DFT results

rhombohedral AlBP₂ (R3m); DFT (PBEsol); mean atomic volume 15.8 A^3/atom
trigonal Ge₅Si (P-3m1), -3% biaxial strain parallel to (0001); Tersoff (force field); lowest Γ-point phonon frequency excluding acoustic modes (imaginary reported as negative) 56.53 cm^-1